Compound, Symmetry, System, Theory, Remark, CBM depth below vacuum [eV], experiment
chlorargyrite (AgCl), -, "(0 0 1) face, 8.2 Å thick film", TPSS, -, 4.17, AgCl (Fm-3m): electron affinity = 3 eV
TlOCl, -, "Br_Cl in a sheet, substitution level 1/8", HSEsol, doubtful, 6.11, -
Cs2AgAuCl2Br4, No. 139, "(1 0 0) face, 15.1 Å thick film", HSEsol, -, 5.04, -
Hf2CN4, P-3m1, "(10-11) surface, 8.5 Å film", r²SCAN, -, 2.60, -
HgS, No. 136, "(1 0 1) face, 14.4 Å thick film", r2SCAN+D3(BJ), -, 4.01, -
ZrP2O6F2, -, 2D sheet, TASK, -, 2.64, -
Al2BiSbO8, No. 65, "(0 1 0) face, 9.8 Å thick film", TASK, -, 6.38, -
Al5As3Sb2, Imm2, "(100) surface, 8.3 Å film", HSE06, -, 3.97, -
YGaSe2, No. 166, "(11-20) face, 10.1 Å thick film", r²SCAN, -, 3.34, -
InGeI3, No. 63, "(1 1 0) face, 8.3 Å thick film", LDA, -, 3.92, -
BeCdSe2, No. 26, "(1 1 0) face, 13.5 Å thick film", r2SCAN-L, -, 3.63, -
Na2Nb2Se3S, No. 156, "(11-20) face, 8.7 Å thick film", HISS, -, 3.96, -